Calculated properties

Zr3TiTa6Si8 (space group #1) | r2SCAN+SOC (remark: doubtful: it includes the strain energy of another functional's geometry) | formation energy referenced to the P21/c phases of Ti2Ta3Si4 and Zr2Ta3Si4: 2.755 meV/atom
ZrTiTa3Si4 (space group #4) | r2SCAN+SOC (remark: doubtful: it includes the strain energy of another functional's geometry) | formation energy referenced to the P21/c phases of Ti2Ta3Si4 and Zr2Ta3Si4: 5.177 meV/atom